Simulation summary

1. NbHf3C4 in Pmmm, no. 47: MACE-MPA-0 (machine-learned potential) bulk modulus 294 GPa
2. Mg2InN in R-3m, no. 166: PBEsol bulk modulus 65 GPa